[hybrid DFT (HSE06)] Si₃P₄ in I-42m: calculated direct band gap = 1.29 eV
[hybrid DFT (HSE06)] AlPSe4 in I222: calculated direct band gap = 2.90 eV, D_calc = 3.00 g/cc
[hybrid DFT (HSE06)] BaSrAuN in R3m: calculated direct band gap = 1.39 eV, calculated Eg^SOC = 1.16 eV
[HSE06+D3] Cu₂BeGeTe₄ in I-4: calculated direct band gap = 1.23 eV, calculated Eg^SOC = 0.65 eV, D_calc = 6.12 g/cc, energy relative to competing phases = -10 meV per atom